Computed values

compound & space group & case & functional & result \\
\hline
GaZn$_5$Ir$_2$ & No. 71 & - & r²SCAN & Ir 5d projected DOS at the Fermi level (states/eV per Ir atom) 0.38; Zn 3d projected DOS at the Fermi level (states/eV per Zn atom) 0.007; Ga 4s projected DOS at the Fermi level (states/eV per Ga atom) 0.070; Ga 4p projected DOS at the Fermi level (states/eV per Ga atom) 0.25 \\
C$_4$H$_8$N$_4$O$_2$ & No. 2 & - & r2SCAN+rVV10 & DOS effective mass m$_d$* of the conduction band 4.3 mₑ; N$_c$ at room temperature 2.2e+20 per cm³; energy separation between the two lowest conduction bands 0.19 eV; m$_h$* 5.2 mₑ; density-of-states mass m$_d$* for holes 5.6 mₑ; effective density of states for holes at room temperature 3.3e+20 per cm³ \\
C$_8$H$_{14}$N$_4$S & No. 2 & - & r2SCAN+rVV10 & electric field gradient (EFG) V$_{zz}$ at sulfur nuclei 22.6 ×10²¹ V/m²; S-site field-gradient asymmetry parameter 0.35; unsigned quadrupole coupling constant (QCC) of S 38.0 MHz; highest pure quadrupole resonance frequency of sulfur 19.4 MHz \\
ZrYGe$_4$ & No. 38 & - & r²SCAN & Y 4d projected DOS at the Fermi level (states/eV per Y atom) 0.39; Zr 4d projected DOS at the Fermi level (states/eV per Zr atom) 0.38; Ge 4s projected DOS at the Fermi level (states/eV per Ge atom) 0.014; Ge 4p projected DOS at the Fermi level (states/eV per Ge atom) 0.18 \\
AlIr$_5$Y$_2$B$_2$ & No. 127 & - & r²SCAN & real part of the dielectric function at 633 nm 11; imaginary part of the dielectric constant at a wavelength of 633 nm 21 \\
C$_{15}$H$_{13}$BrO$_3$S & No. 4 & - & r2SCAN+rVV10 & formation enthalpy -0.12 eV/atom \\
RhNiScY & No. 216 & - & r²SCAN & intraband plasma frequency 5.74 eV; root-mean-square Fermi velocity 6.26 ×10⁵ m/s; ρ$_{0λ}$ product 9.61 ×10⁻¹⁶ Ω m² \\
Ta2Cu & I4/mcm & - & r²SCAN & intraband plasma frequency 3.57 eV; root-mean-square Fermi velocity 3.56 ×10⁵ m/s; ρ$_{0λ}$ product 14.7 ×10⁻¹⁶ Ω m²; lowest plasma frequency ω$_p$ 3.49 eV; ħω_p (max) 3.71 eV; ρλ product along the best axis 13.6 ×10⁻¹⁶ Ω m² \\
MnZnF$_4$ & No. 15 & - & r2SCAN+U & formation enthalpy -2.73 eV/atom \\
C$_{18}$H$_{16}$IS$_8$ & No. 2 & - & r2SCAN+rVV10 & imaginary part of the dielectric constant due to interband transitions at 0.5 eV 0.69; imaginary part of the dielectric constant due to interband transitions at 0.75 eV 0.87; imaginary part of the dielectric constant due to interband transitions at 1 eV 0.07; imaginary part of the dielectric constant due to interband transitions at 1.25 eV 0.00; imaginary part of the dielectric constant due to interband transitions at 1.5 eV 0.21; imaginary part of the dielectric constant due to interband transitions at 2 eV 1.3 \\
Pt$_3$OsCe$_2$Si$_4$ & No. 115 & - & r²SCAN & per-atom electron population of the occupied Pt(5d) states 8.9; centre of gravity of the occupied Pt 5d states with respect to the Fermi energy -4.67 eV; per-atom electron population of the occupied Si(3p) states 2.8; centre of gravity of the occupied Si 3p states with respect to the Fermi energy -4.13 eV \\
Cu$_2$YTlF$_8$ & No. 97 & - & r2SCAN shifted to the HSE06 gap & n$_{⊥c}$ (λ = 589 nm) 1.63; index of refraction for c-polarized light (589 nm) 1.65 \\
VPbKBr$_6$ & No. 163 & - & r2SCAN+U+rVV10 & per-atom electron population of the occupied K(3p) states 6.0; band center ε_3p − E$_{VBM}$ of occupied K states -12.47 eV; per-atom electron population of the occupied Pb(6s) states 2.0; band center ε_6s − E$_{VBM}$ of occupied Pb states -6.56 eV; per-atom electron population of the occupied Pb(6p) states 1.4; per-atom electron population of the occupied V(3d) states 3.4 \\
Er(ClO4)3 & P63/m & - & r²SCAN & electron mass m* in the basal (ab) plane 2.1 mₑ; electron m* (∥ c) 0.67 mₑ \\
PdBaP$_2$O$_7$ & No. 62 & - & HSE06 & theoretical minimum direct band gap 2.73 eV; theoretical band gap including spin-orbit coupling 2.73 eV \\
Ca$_4$SrBa$_3$ & No. 139 & - & r²SCAN & Bader volume averaged over Ba sites 45.8 Å^3; Bader volume averaged over Sr sites 37.1 Å^3; Bader volume averaged over Ca sites 62.7 Å^3 \\
TiU$_2$Rb$_2$Se$_6$ & No. 12 & - & r2SCAN+rVV10 & formation enthalpy -1.53 eV/atom \\
C$_{10}$H$_8$Cl$_3$N$_3$OS & No. 2 & - & r2SCAN+rVV10 & energy spacing of the two uppermost valence bands 0.06 eV \\
PdNaH$_2$ & No. 123 & - & r²SCAN & intraband plasma frequency 5.91 eV; root-mean-square Fermi velocity 10.7 ×10⁵ m/s; ρ$_{0λ}$ product 15.6 ×10⁻¹⁶ Ω m²; lowest plasma frequency ω$_p$ 3.77 eV; ħω_p (max) 6.73 eV; ρλ product along the best axis 12.6 ×10⁻¹⁶ Ω m² \\
SnCrNa$_2$Br$_6$ & No. 1 & - & r2SCAN+U+rVV10 & formation enthalpy -1.20 eV/atom \\
Al$_6$PdSr$_2$ & No. 164 & - & r²SCAN & small-sphere absorption in water over the 400–700 nm range 16 μm²/μm³; small-sphere absorption in water over the 700–1350 nm range 4.5 μm²/μm³ \\
PdY$_2$SrO$_5$ & No. 127 & - & r2SCAN shifted to the HSE06 gap & absorption threshold for vertical transitions at α = 1 μm⁻¹ 4.26 eV; theoretical onset energy in excess of the band gap E$_g$ 0.23 eV; absorption threshold for vertical transitions at α = 10 μm⁻¹ 4.44 eV; optical absorption coefficient for vertical transitions at a wavelength of 589 nm 0.00 per μm; photovoltaic efficiency limit of a 0.5 μm film from direct optical transitions 0.0 % \\
C$_{11}$H$_{16}$Cl$_3$N$_5$Pd & No. 2 & - & r2SCAN+rVV10 & average electron effective mass 2.90 mₑ \\
AgNiF3 & R-3c & - & r2SCAN+U & basal-plane hole effective mass 6.9 mₑ; hole effective mass along the c axis 31 mₑ \\
MoNiB & P21/m & - & r²SCAN & per-atom electron population of the occupied Mo(4d) states 5.2; centre of gravity of the occupied Mo 4d states with respect to the Fermi energy -3.43 eV; per-atom electron population of the occupied Ni(3d) states 8.7; centre of gravity of the occupied Ni 3d states with respect to the Fermi energy -2.91 eV; per-atom electron population of the occupied B(2p) states 2.7; centre of gravity of the occupied B 2p states with respect to the Fermi energy -4.38 eV \\
Cr3RuRh2 & P4/mmm & - & r²SCAN & Cr 3d projected DOS at the Fermi level (states/eV per Cr atom) 1.01; Ru 4d projected DOS at the Fermi level (states/eV per Ru atom) 1.10; Rh 4d projected DOS at the Fermi level (states/eV per Rh atom) 0.69 \\
Al$_4$ZnIr$_3$La$_2$ & No. 115 & 193Ir Mössbauer parameters & r²SCAN & average isomer shift relative to Ir metal 1.40 mm/s \\
Ca$_6$Si$_5$N$_2$ & No. 59 & - & r²SCAN & formation enthalpy -0.81 eV/atom \\
C$_{10}$H$_5$F$_4$MnO$_2$ & No. 2 & - & r2SCAN+rVV10 & closest H–C contact distance 1.08 Å; closest C–O contact distance 1.15 Å; minimum C–C interatomic distance 1.31 Å; closest C–F contact distance 1.33 Å; closest Mn–C contact distance 1.77 Å \\
famatinite Cu$_3$SbS$_4$ & - & - & HSE06 + spin-orbit coupling & average electron effective mass 0.31 mₑ \\
HgRb$_2$Cs$_2$Sb$_2$ & No. 166 & - & HSE06 & theoretical minimum direct band gap 1.52 eV; theoretical band gap including spin-orbit coupling 1.33 eV; theoretical lowest direct bandgap including spin-orbit interaction 1.33 eV \\
NiLa$_2$B$_{10}$ & No. 55 & - & r²SCAN & Bader volume averaged over La sites 18.6 Å^3; Bader volume averaged over Ni sites 11.3 Å^3; Bader volume averaged over B sites 8.7 Å^3 \\